Computed values

4H-SiC, substitutional O impurity at the C site complexed with a substitutional Mg impurity at the Si site, 4H polytype, charge -1, spin 1/2, on the hexagonal site of C and the quasi-cubic site of Si, about Cs symmetry, nucleus: C with 4 Si at 1.88 to 1.89 Å, 4.45 Å from the atom with the most spin, mean of 2 alike
functional: r2SCAN on HSE06 geometries
N↑ − N↓ in the atom's Voronoi cell: 0.019 electrons

ferroelectric orthorhombic HfO<sub>2</sub>, substitutional La impurity at the Hf site complexed with a substitutional La impurity at the Hf site, charge -1, spin 1/2, about C1 symmetry, nucleus: La with 8 O at 2.22 to 3.01 Å, part of the defect, 6.37 Å from the atom with the most spin
functional: hybrid DFT (HSE06)
remark: this charge is never the stable one; the defect's images may have set the spin's place; the electron may be partly the host's own
N↑ − N↓ in the atom's Voronoi cell: 0.000 electrons

diamond (C), Ag substitutional, charge -1, spin 1, about C3v symmetry, nucleus: C with 3 C at 1.47 to 1.50 Å and 1 Ag at 1.90 Å, 1.9 Å from the atom with the most spin, mean of 3 alike
functional: r2SCAN on HSE06 geometries
N↑ − N↓ in the atom's Voronoi cell: 0.353 electrons

HfZrO<sub>4</sub> [Pc], H in an interstitial position complexed with a substitutional Sc impurity at the Hf site, polar orthorhombic phase, Hf and Zr in alternate (001) planes, charge -1, spin 1/2, about C1 symmetry, nucleus: Zr with 7 O at 2.04 to 2.29 Å, 3.55 Å from the atom with the most spin
functional: PBEsol on HSE06 geometries
remark: this charge is never the stable one
N↑ − N↓ in the atom's Voronoi cell: 0.010 electrons